According to r2SCAN+SOC, TiAuSi2 (P4/mmm) has a density of states within about 0.2 eV of the Fermi level of 0.500 states/eV per atom and a mean Fermi velocity of 4.323 10⁵ m/s.
At the LDA level, Ta2Zr2VN5 (P-6m2) shows a density of states within about 0.2 eV of the Fermi level of 0.414 states/eV per atom.